Crystal  Symmetry  Case  Method  Remark  Result
Al3Nb  I4/mmm  aluminum-on-niobium-site plus niobium monovacancy pair, D022 structure  RPBE + transition-state theory with r2SCAN vibrations  the same calculation in r2SCAN missed its lab check on diffusion in compounds  log10 of the defect diffusion coefficient along the c axis in cm²/s at 300 °C -45.8
bare TiN(100)  -  (dimethylamino)trimethylsilane adsorbed, 1.16 nm² cell  optB88-vdW//r2SCAN+rVV10  not checked against measurements  molecular adsorption energy (negative if bound) -1.16 eV
alpha-quartz SiO2  P3221  C on O's site next to Ga on Si's site, charge -1, spin 1, about C1 symmetry, nucleus: O with 2 Si at 1.60 to 1.63 Å, 2.79 Å from the atom with the most spin  DD-PBE0 on HSE06 geometries  -  ¹⁷O Fermi contact term -6.68 MHz; ¹⁷O anisotropic HFCC A_aniso (A∥ = A_iso + 2A_aniso) -1.68 MHz; electric quadrupole interaction constant eQV_zz/h of O-17 -4.96 MHz; N↑ − N↓ in the atom's Voronoi cell 0.024 electrons
monoclinic Ga2O3  -  vacancy–Mg defect pair (V_O–Mg_Ga), charge 0, spin 1/2, on the O site with 3 Ga at a mean 1.91 Å and the Ga site with 6 O at a mean 2.00 Å, about C1 symmetry, nucleus: O with 3 Ga at 1.84 to 1.95 Å, 1.85 Å from the atom with the most spin  PBEsol on HSE06 geometries  this charge is never the stable one  ¹⁷O Fermi contact term -46.3 MHz; ¹⁷O anisotropic HFCC A_aniso (A∥ = A_iso + 2A_aniso) -9.49 MHz; electric quadrupole interaction constant eQV_zz/h of O-17 6.60 MHz; N↑ − N↓ in the atom's Voronoi cell 0.062 electrons
cleavage of iodine from surface-bound SiFI, with SiF and I both staying adsorbed, on NbSi2(10-12) terminated by silicon  -  -  rev-vdW-DF2  this method missed its lab check  forward activation barrier from the adsorbed reactant 0.08 eV
Zr-doped rocksalt GaN with Zr on 12.5% of cation sites and charge-compensating cation vacancies on 4.17%  -  stress-free, one quasi-random Ga40Zr6N48 cell  r2SCAN+rVV10  -  volume per cation 19.62 Å^3
dissociation of adsorbed MoCl2 into adsorbed MoCl and Cl on Cl-precovered Mo(110) (7.1 Cl atoms per nm²)  -  1.12 nm² cell  optB88-vdW//rev-vdW-DF2  this method puts whole depositions too far uphill; the layer rearranges into a higher form than its reference, and a lower one may exist  reaction energy for separately adsorbed reactants and products 0.09 eV
amorphous InGaZnO_x (In/Ga/Zn molar ratio 10/1/1)  -  nearest metal to an H on metal at an O vacancy holding one H (charge -1; with two electrons trapped on metals)  LAK on r2SCAN geometries  such values missed their lab check, which had only other elements; a learned potential made the glass; most sites may ionize in a larger cell; some sites include a lasting rearrangement of the glass; most sites are probably less stable than at charge +1  site-averaged magnitude of C_Q for ¹¹⁵In (7 sites with In in that position) 207 MHz; minimum magnitude of the ¹¹⁵In quadrupolar coupling constant C_Q over 7 In sites 116 MHz; max. absolute ¹¹⁵In QCC (C_Q, 7 In sites) 297 MHz; site-to-site variation in the absolute ¹¹⁵In quadrupole coupling constant C_Q (1σ, 7 indium sites) 71 MHz
wurtzite-phase GaN (0001) layer between two grounded Zr-terminated ZrN (111) contacts  -  8 cation planes thick, rock-salt ZrN strained to fit the film, abrupt single-domain model  r2SCAN+rVV10  not checked against measurements  mid-film ε⊥ (vs. bulk clamped to the film's in-plane lattice) 0.1 %; mean bulk cation–anion polar displacement along the out-of-plane direction 0.64 Å
the gas-phase dissociative electron attachment e⁻ + CH2FCF2 → CH2FCF + F⁻  -  parent molecule: 1,1,2-trifluoroethyl radical  CCSD(T)//ωB97X-D3(BJ)  not checked against measurements  thermochemical threshold at 0 K 1.19 eV
a-InGaZnO4 (cooling rate 270 K/ps)  -  O atom (bonded to 1 Ga and 2 Zn; to 2 Ga and 2 Zn without the defect; 3.20 Å from the defect) at interstitial H (charge -1; as H on metal; nearest metals Zn at 1.6 Å, Ga at 2.4 Å, Ga at 2.6 Å, Zn at 3.3 Å and Zn at 3.4 Å)  LAK on r2SCAN geometries  such values missed their lab check; a learned potential made the glass; usually not the lowest form at this charge; includes a lasting rearrangement of the glass  ¹⁷O quadrupole coupling constant (C_Q) -4.91 MHz
tetragonal (P42/nmc) ZrO2 with Ga on 12.5% of the cation sites and Ta on 12.5% of the cation sites  -  stress-free, one quasi-random Zr24Ga4Ta4O64 cell  DFT (LDA)  the same calculation in r2SCAN+rVV10 missed its lab check  energy referenced to the polar Pca21 structure -25.0 meV per formula unit
an O vacancy near the interface of amorphous HfO2 on amorphous In3GaZn2O8  -  5.5 Å into the amorphous HfO2 from interface 2, at a site bonded to 3 Hf, Fermi level at the VBM of amorphous In3GaZn2O8, against O2 molecules  HISS  one site in one model; not converged with the cell's size; a lower structure may be missing; not checked against measurements  formation energy of the defect with charge q = +2 -2.87 eV
borophosphosilicate glass (Si28B6P4O75, B:P:Si = 3:2:14)  -  one CH4 molecule, at one cell's bottleneck, centred 2.88 Å from the nearest atom of the undisturbed glass, closest contact H to O 2.45 Å, at the transition state  r2SCAN+rVV10  the glass is a bond-switching model; bonds of the glass change; the gas only turns or shifts at the saddle; counted from a lower form of the glass  net Bader charge on the molecule 0.01 e; longest molecular bond length 1.091 Å; displacement of the most displaced atom of the amorphous host 1.32 Å; strain energy of the glass network 1.19 eV
monoclinic HfO2  P21/c  N–N defect pair (N_i–N_i), charge +4, Ci symmetry  DFT (r2SCAN)  -  average N–O distance over 2 neighbors for the second of the defect's two N atoms 1.415 Å; average distance between one of the two defect N atoms and 2 neighboring O atoms 1.415 Å; total spin magnetic moment 0 μ_B
gaseous tris(dimethylamido)(isopropyl)tin (Sn(iPr)(NMe2)3)  -  C atom (bonded to H, 2 C and Sn), isolated molecule  PBEsol ΔSCF on r2SCAN+rVV10 geometries  -  vacuum-referenced C 1s core-level binding energy calibrated against one experimental peak 290.08 eV; carbon 1s core-electron binding energy shift (ΔCEBE) from C bonded to 4 H in gaseous CH4 -0.76 eV